Task: estimate the PBEsol ΔSCF on r2SCAN+rVV10 geometries result for a Si atom (bonded to 3 H and N; Si-N 1.74 Å) of intact adsorbed trisilylamine on clean amorphous InGaZnO4 (areal coverage of 0.86 per square nanometer) (remark: not checked against measurements; one small patch, and a learned potential made the glass; at best metastable, as a reacted form is lower).
Answer: Si 2p3/2 core-level shift with respect to gaseous SiH3(NSi2H6) (its Si bound to 3 H and N) -0.27 eV

Task: estimate the ωB97M-V//r2SCAN+rVV10 result for the reaction O-H* + O-HfCl3* → (O)2HfCl2* + HCl (later ligand exchange; following O-H* + HfCl4 → O-HfCl3* + HCl; the grafted Hf is bonded to one O and one OH of the surface) on α-cristobalite SiO2(101) terminated by 4.9 non-geminal single silanol groups per nm² (periodic surface cell, 1.63 nm²) (remark: not checked against measurements).
Answer: reaction energy ΔE_r to the isolated products 0.76 eV, ΔE_rxn (adsorbed products, before desorption) 0.54 eV and energy required to desorb the gaseous product 0.22 eV

Task: estimate the r2SCAN+rVV10 result for the reaction O-H* + HfCl4 → O-HfCl3* + HCl at a full inhibitor layer of CF3COOH (bound by CF3COOH + OH* → C2O2F3* + H2O; 4.2 per nm²), less one molecule per cell, on amorphous HfO2 film surface with an areal OH density of 6.7/nm² (simulation cell cross-section 1.19 nm²) (remark: not checked against measurements; one patch of a glass that a learned potential made).
Answer: reaction energy from the separated reactants to the separated products 0.41 eV

Q: What does GGA-PBEsol give for the band of the Si-H stretch of SiH bonded to three Si (one mode per cell) at the reacting site after the step GeH4(g) → GeH3* + H* (at two bonded surface atoms (bare Si and bare Si)) on H-terminated Si(110) (apart from the reaction site) (supercell cross-section 1.3 nm²) (remark: the product may have lower forms)?
A: The average bond length for the stretching mode is 1.509 Å.